When tungsten as a solute on the (111) face of Cu (space group Fm-3m, #225) (unreconstructed (557) slab with close-packed, square-faceted ledges and 12.4 Å terraces, W as a ledge adatom, 1 per 7.6 Å of ledge) is calculated with RPBE on rescaled PBEsol geometries, the μ(W) is 2.1 Bohr magnetons.
We ran PBE0-D3(BJ)//ωB97X-D3(BJ) on the gas-phase dissociative ionization e⁻ + nPrCOOH → nPr⁺ (rearranged) + HOCO + 2 e⁻ (parent molecule: butyric acid) and found that its thermochemical threshold Eth(0 K) is 11.11 eV.
When Zr₅AgSb₃ (space group P6₃/mcm, #193) (structure optimized with r2SCAN) is calculated with PBEsol + Boltzmann transport with a constant mean free path (remark: the same calculation in r2SCAN missed its lab check; so anisotropic that a polycrystal's value can lie far from the mean), the apparent Hall density at T = 295 K based on the magnitude of the average RH is 0.681 ×10²² cm⁻³ and the μH/λ at 295 K (mean free path λ in nm) is 3.69 cm² V⁻¹ s⁻¹.
When an In atom (bonded to 6 O; 3.87 Å from the defect) at an O vacancy (charge +2; the missing O was bonded to 1 In and 3 Zn; nearest metals Zn at 1.9 Å, Zn at 2.1 Å, In at 2.6 Å, Zn at 2.9 Å and Ga at 3.3 Å) in amorphous InGaZnO₄ cooled from the melt at 270 K/ps is calculated with r2SCAN meta-GGA (remark: not checked against measurements; a learned potential made the glass; includes a lasting rearrangement of the glass; without the cell's charged background, about 0.2 eV higher per unit of positive charge; with the core hole its sign may differ), the In 1s XPS binding energy shift (initial-state approximation) referenced to the mean of all In sites in the defect-free film is -0.22 eV and the initial-state indium 1s core-electron binding energy minus that of the same atom without the defect is -0.35 eV.
We ran r2SCAN meta-GGA on YCo₂B₂ (space group I4/mmm, #139) (remark: not checked against measurements) and found that its Y-s fraction of the projected DOS at the Fermi energy is 1 %, its Y p contribution to the projected density of states at the Fermi level is 1 %, its percentage Y d character of the projected density of states at the Fermi level is 23 %, its Co-s fraction of the projected DOS at the Fermi energy is 1 %, its Co p contribution to the projected density of states at the Fermi level is 2 % and its percentage Co d character of the projected density of states at the Fermi level is 49 %.
When MoO2Cl2 adsorbed on Si(110):H with one Si–H bond per top-layer atom (1.25 nm² supercell) is calculated with r²SCAN+rVV10 (remark: not checked against measurements), the molecular adsorption energy (negative if bound) is -0.35 eV.
When H_i in a-In-Ga-Zn-O (In:Ga:Zn = 1:3:2) (OH species in charge state -1, O–Zn bond length 1.94 Å, O–In bond length 2.13 Å, nonbonded H···O 1.84 Å to the next O) is calculated with r2SCAN meta-GGA (remark: a learned potential made the glass; this method's wavenumbers just missed their lab check), the harmonic O–H stretch wavenumber is 3457 cm-1, the bond length d(O-H) is 0.977 Å and the QB(H) is 0.59 e.
We ran scalar-relativistic r²SCAN on an isolated neutral Cl–Cd atom pair (lowest electronic state identified) and found that its E(HOMO) at a distance of 0.25 Å is -8.14 eV, its E(HOMO) at a distance of 0.3 Å is -7.13 eV, its E(HOMO) at a distance of 0.35 Å is -5.35 eV, its E(HOMO) at a distance of 0.4 Å is -3.51 eV, its E(HOMO) at a distance of 0.5 Å is -2.06 eV and its E(HOMO) at a distance of 0.6 Å is -2.02 eV.
We ran optB88-vdW//rev-vdW-DF2 on AlCl₃* on Al/Rh-terminated RhAl(110) (remark: the same calculation in rev-vdW-DF2 missed its lab check) and found that its E_ads (negative if bound) is -1.94 eV and its ΔEf (vs. Al(s), HCl(g), H₂(g)) is -5.23 eV.
We ran r2SCAN meta-GGA on an O vacancy with added F near the interface of amorphous Al2O3 on amorphous InGaZnO4 (2.5 Å into the amorphous InGaZnO4 from interface 2) (remark: one site in one model; not checked against measurements) and found that its fluorine binding energy (positive when bound, relative to the free atom) for EF at the bottom of the conduction band of amorphous InGaZnO₄ is 5.17 eV.
When the gas-phase dissociative electron attachment e⁻ + ZrCp(NMe2)3 → Zr(NMe2)3 + Cp⁻ is calculated with r²SCAN-D4//ωB97X-D3(BJ) (remark: not checked against measurements), the thermochemical threshold Eth(0 K) is 2.18 eV.
We ran RPBE on the Σ37 (610)[001] symmetric tilt grain boundary in CsCl-type IrAl (remark: not checked against measurements) and found that its grain boundary energy is 1.094 J/m^2.